Q: What does PBE+D3(BJ) give for a sheet of Hf2TiSe6 in R-3 (2 layers)?
A: The calculated electronic band gap is 0.00 eV.

Q: What does DFT-PBEsol give for the (110) surface of YPtSb in F-43m (11.5 Å film)?
A: The E_surf is 1.32 J/m^2.